Calculated properties

r2SCAN gives heavily doped Si (Fd-3m) with Sb substituting for 1.85% of the host atoms (9.2×10²⁰ cm⁻³) (periodic array of neutral dopants, at the undoped r2SCAN lattice, no spin-orbit coupling) (remark: the same calculation in HSE06 missed its lab check) an optical effective mass of the undoped host in the rigid-band approximation at the same electron concentration of 0.363 m₀ and an unscreened ħω_p (undoped host, rigid bands, same electron concentration) of 1.87 eV.
TASK on r²SCAN geometries predicts that Si3Ge in the P-4m2 structure with 2.08% substitution of Ge by Bi (2.5×10²⁰ cm⁻³) (ordered alloy, periodic array of neutral dopants, at the undoped r2SCAN lattice, no spin-orbit coupling) (remark: the same calculation in HSE06 missed its lab check) has an optical effective mass of the undoped host in the rigid-band approximation at the same electron concentration of 0.448 m₀ and an unscreened ħω_p (undoped host, rigid bands, same electron concentration) of 0.880 eV.
r²SCAN on r²SCAN+rVV10 geometries predicts that 2H-WSe2 (P63/mmc) with Nb on 4.17% of the W sites (6.7×10²⁰ cm⁻³) (bulk layered crystal, periodic array of neutral dopants, at the undoped r2SCAN+rVV10 lattice, no spin-orbit coupling) (remark: the same calculation in HSE06 missed its lab check; the sampled k-points may miss some valleys) has a hole optical effective mass (undoped host, same hole concentration, jellium background) of 0.860 m₀ and a bare plasma frequency ω_p of the pristine host at equal hole density in a uniform neutralising background of 1.04 eV.
r2SCAN predicts that SiGe (F-43m) with Sb on 3.7% of the Ge sites (8.7×10²⁰ cm⁻³) (ordered alloy, periodic array of neutral dopants, at the undoped r2SCAN lattice, no spin-orbit coupling) (remark: the same calculation in HSE06 missed its lab check) has an optical effective mass of the undoped host in the rigid-band approximation at the same electron concentration of 0.377 m₀ and an unscreened ħω_p (undoped host, rigid bands, same electron concentration) of 1.78 eV.